gas-phase dissociative ionization e⁻ + Ru(CO)4(PMe3) → Ru(CO)3(PMe3)⁺ + CO + 2 e⁻ | B2GP-PLYP-D3(BJ)//ωB97X-D3(BJ) (remark: not checked against measurements) | thermochemical reaction threshold ΔE(0 K) 8.50 eV
dissociative electron ionisation of an isolated CoH2Cl molecule giving neutral CoHCl, H⁺ and 2 outgoing electrons | ωB97M-V//ωB97X-D3(BJ) (remark: not checked against measurements; unsure, as CCSD(T) disagrees; a ground state's spin is unsure; a species has a lower, rearranged form) | thermochemical reaction threshold ΔE(0 K) 14.15 eV
gas-phase dissociative ionization e⁻ + SiMe3(CF3) → SiMe2(CF3) + CH3⁺ + 2 e⁻ | r²SCAN-D4//ωB97X-D3(BJ) (remark: not checked against measurements) | thermochemical reaction threshold ΔE(0 K) 13.84 eV
gas-phase ion-pair formation e⁻ + MoOCl(OiPr) → MoCl(OiPr)⁺ + O⁻ + e⁻ | r²SCAN-D4//ωB97X-D3(BJ) (remark: not checked against measurements) | thermochemical reaction threshold ΔE(0 K) 12.45 eV
gas-phase dissociative ionization e⁻ + Ta(OEt)4 → Ta(OEt)3 + OEt⁺ (rearranged) + 2 e⁻ | PBE0-D3(BJ)//ωB97X-D3(BJ) (remark: not checked against measurements) | thermochemical reaction threshold ΔE(0 K) 10.16 eV
the gas-phase dissociative ionization e⁻ + GeF4(NMe3) → GeF4 + NMe3⁺ + 2 e⁻ | ωB97M-V//ωB97X-D3(BJ) (remark: not checked against measurements) | thermochemical reaction threshold ΔE(0 K) 8.72 eV
gas-phase dissociative ionization e⁻ + InH2(SMe) → InH2 + SMe⁺ + 2 e⁻ | ωB97M-V//ωB97X-D3(BJ) (remark: not checked against measurements) | thermochemical reaction threshold ΔE(0 K) 12.30 eV
gas-phase dissociative ionization e⁻ + GeEtCl → GeEt + Cl⁺ + 2 e⁻ | r²SCAN-D4//ωB97X-D3(BJ) (remark: not checked against measurements) | thermochemical reaction threshold ΔE(0 K) 17.22 eV
gas-phase dissociative ionization e⁻ + MoCp → Mo⁺ + Cp + 2 e⁻ | B2GP-PLYP-D3(BJ)//ωB97X-D3(BJ) (remark: not checked against measurements) | thermochemical reaction threshold ΔE(0 K) 9.45 eV
AuCl⁻ formation by electron attachment to gas-phase AuCl2 with loss of a neutral chlorine atom | PBE0-D3(BJ)//ωB97X-D3(BJ) (remark: not checked against measurements) | thermochemical reaction threshold ΔE(0 K) 0.54 eV
GeF3⁺ formation from gas-phase GeF3I (e⁻ + GeF3I → GeF3⁺ + I + 2e⁻) | r²SCAN-D4//ωB97X-D3(BJ) (remark: not checked against measurements) | thermochemical reaction threshold ΔE(0 K) 12.89 eV
OsCl3⁻ formation by electron attachment to gas-phase OsCl4 with loss of a neutral chlorine atom | PBE0-D3(BJ)//ωB97X-D3(BJ) (remark: not checked against measurements; a ground state's spin is unsure) | thermochemical reaction threshold ΔE(0 K) 0.04 eV
gas-phase dissociative ionization e⁻ + AsPhCl2 → AsCl2 + Ph⁺ + 2 e⁻ | ωB97M-V//ωB97X-D3(BJ) (remark: not checked against measurements) | thermochemical reaction threshold ΔE(0 K) 11.18 eV
gas-phase dissociative electron attachment e⁻ + Te(OH)(OMe) → Te(OH) + OCH3⁻ | r²SCAN-D4//ωB97X-D3(BJ) (remark: not checked against measurements) | thermochemical reaction threshold ΔE(0 K) 0.79 eV
gas-phase dissociative ionization e⁻ + SnH2Et2 → SnHEt2 + H⁺ + 2 e⁻ | PBE0-D3(BJ)//ωB97X-D3(BJ) (remark: not checked against measurements) | thermochemical reaction threshold ΔE(0 K) 16.73 eV
gas-phase ion-pair formation e⁻ + Si(allyl)Me3 → SiMe3⁺ + allyl⁻ + e⁻ | r²SCAN-D4//ωB97X-D3(BJ) (remark: not checked against measurements) | thermochemical reaction threshold ΔE(0 K) 8.84 eV
gas-phase dissociative ionization e⁻ + SnHMe2 → SnHMe⁺ (rearranged) + CH3 + 2 e⁻ | r²SCAN-D4//ωB97X-D3(BJ) (remark: not checked against measurements) | thermochemical reaction threshold ΔE(0 K) 8.88 eV
dissociation of an isolated HfF2(NH2) molecule into HfF(NH2) and F⁻ upon capture of a free electron | B2GP-PLYP-D3(BJ)//ωB97X-D3(BJ) (remark: not checked against measurements; the spin-orbit correction may lower a closed shell slightly too much) | thermochemical reaction threshold ΔE(0 K) 3.38 eV
the gas-phase dissociative electron attachment e⁻ + Mo(acac)2 → Mo(acac) + acac⁻, acac: acetylacetonato | r²SCAN-D4//ωB97X-D3(BJ) (remark: not checked against measurements; a ground state's spin is unsure) | thermochemical reaction threshold ΔE(0 K) 2.72 eV
gas-phase ion-pair formation e⁻ + Ru(allyl)Cl(CO) → RuCl(CO)⁻ + allyl⁺ + e⁻ | ωB97M-V//ωB97X-D3(BJ) (remark: not checked against measurements) | thermochemical reaction threshold ΔE(0 K) 8.75 eV
gas-phase dissociative electron attachment e⁻ + SiH2Et → SiHEt⁻ + H | CCSD(T)//ωB97X-D3(BJ) (remark: not checked against measurements) | thermochemical reaction threshold ΔE(0 K) 2.07 eV
gas-phase ion-pair formation e⁻ + AlMe2(iBu) → AlMe(iBu)⁺ + CH3⁻ + e⁻ | CCSD(T)//ωB97X-D3(BJ) (remark: not checked against measurements) | thermochemical reaction threshold ΔE(0 K) 9.32 eV
gas-phase dissociative electron attachment e⁻ + ZrEtCl2 → ZrCl2⁻ + C2H5 | CCSD(T)//ωB97X-D3(BJ) (remark: not checked against measurements) | thermochemical reaction threshold ΔE(0 K) 1.45 eV
gas-phase electron-impact dissociative ionization e + Mn(CO)5 → Mn(CO)4⁺ + CO + 2e | r²SCAN-D4//ωB97X-D3(BJ) (remark: not checked against measurements; a ground state's spin is unsure) | thermochemical reaction threshold ΔE(0 K) 9.96 eV
the gas-phase dissociative ionization e⁻ + SnOCl → SnO + Cl⁺ + 2 e⁻ | CCSD(T)//ωB97X-D3(BJ) (remark: not checked against measurements) | thermochemical reaction threshold ΔE(0 K) 14.57 eV
the gas-phase ion-pair formation e⁻ + GaClI2 → GaClI⁺ + I⁻ + e⁻ | ωB97M-V//ωB97X-D3(BJ) (remark: not checked against measurements) | thermochemical reaction threshold ΔE(0 K) 7.54 eV
the gas-phase dissociative ionization e⁻ + IrCp(CO) → IrCp + CO⁺ + 2 e⁻ | B2GP-PLYP-D3(BJ)//ωB97X-D3(BJ) (remark: not checked against measurements; a ground state's spin is unsure) | thermochemical reaction threshold ΔE(0 K) 17.11 eV
dissociative electron ionisation of an isolated AsH2Br molecule giving neutral AsHBr, H⁺ and 2 outgoing electrons | B2GP-PLYP-D3(BJ)//ωB97X-D3(BJ) (remark: not checked against measurements) | thermochemical reaction threshold ΔE(0 K) 16.42 eV
capture of a free electron by vapor-phase AlCl2(OH2) with dissociation to AlCl2⁻ + H2O | ωB97M-V//ωB97X-D3(BJ) (remark: not checked against measurements) | thermochemical reaction threshold ΔE(0 K) -1.63 eV
gas-phase dissociative electron attachment e⁻ + InMe2(NH2) → InMe2 + NH2⁻ | CCSD(T)//ωB97X-D3(BJ) (remark: not checked against measurements) | thermochemical reaction threshold ΔE(0 K) 2.59 eV
gas-phase dissociative ionization e⁻ + BMe3(NH3) → BMe3⁺ + NH3 + 2 e⁻ | B2GP-PLYP-D3(BJ)//ωB97X-D3(BJ) (remark: not checked against measurements) | thermochemical reaction threshold ΔE(0 K) 10.30 eV
gas-phase dissociative ionization e⁻ + GaMe(nBu) → GaMe + nBu⁺ (rearranged) + 2 e⁻ | PBE0-D3(BJ)//ωB97X-D3(BJ) (remark: not checked against measurements) | thermochemical reaction threshold ΔE(0 K) 8.31 eV